{"formula": "Ge", "case": "H_i–Al_Ge pair, at the experimental lattice parameters, charge state 0", "xc": "DFT (r2SCAN)", "net Bader charge of one germanium atom located 2.4 Å from the centre of the defect [e]": 0.23, "net Bader charge of one germanium atom located 2.6 Å from the centre of the defect [e]": -0.50, "⟨q_Bader⟩ over 2 Ge atoms at 2.8 Å from the defect centre [e]": -0.54, "⟨q_Bader⟩ over 2 Ge atoms at 3.7 Å from the defect centre [e]": 0.00, "net Bader charge of one germanium atom located 3.8 Å from the centre of the defect [e]": 0.00, "⟨q_Bader⟩ over 2 Ge atoms at 3.9 Å from the defect centre [e]": 0.01}